HSE06-D3//r2SCAN+rVV10 predicts that SnCl4 on trimethylsilylated α-cristobalite SiO2(101) (2.4 OSiMe3 and 2.4 OH per nm²) (molecular adsorption, coverage 0.61 nm⁻²) (remark: not checked against measurements; distant slab atoms move, so it may depend on the cell's size; one of several forms of this termination) has an adsorption energy, negative when adsorption is favourable of -0.65 eV.
RPA+rSE@PBEsol//r2SCAN+rVV10 predicts that SiMe3(NMe2) adsorbed on Si(100)-(2×1), with one OH and one H on each dimer, and every OH on the same side of the row (coverage 0.85 per nm², intact) (remark: not checked against measurements) has an adsorption energy, negative when adsorption is favourable of -0.80 eV.
r2SCAN+rVV10 gives SF6 on clean monoclinic HfO2(-111) (molecular adsorption, coverage 0.76 nm⁻²) (remark: not checked against measurements) an adsorption energy, negative when adsorption is favourable of -0.45 eV.
RPBE//rev-vdW-DF2 predicts that HCHO adsorbed on Ru(10-15) (remark: the same calculation in rev-vdW-DF2 missed its lab check) has a surface binding energy of the adsorbate, E_b (negative if bound) of -1.20 eV and a formation energy (gas-phase references: CH4, H2O, H2) of 1.17 eV.